Formula	Case	Method	Remark	Result
glassy Sc0.4O0.6	ytterbium substituting for scandium, mean value for the sites sampled	HSE06 hybrid DFT	this method failed its lab check; a learned potential made the glass; the carrier often lies away from the defect	(0/+) level relative to the valence band maximum 0.75 eV; (0/+) level's depth below the conduction band minimum 4.73 eV
glassy N0.5714Si0.4286	chlorine substituting for nitrogen, mean value for the sites sampled	HSE06 hybrid DFT	this method missed its lab check in oxides; a learned potential made the glass; only 1 of 6 sites gave a value	vertical CTL (0 → +1) vs. VBM -0.13 eV; vertical transition level (0 → +1), depth below the conduction band minimum 4.56 eV; vertical CTL (-1 → 0) vs. VBM 0.56 eV; vertical transition level (-1 → 0), depth below the conduction band minimum 3.63 eV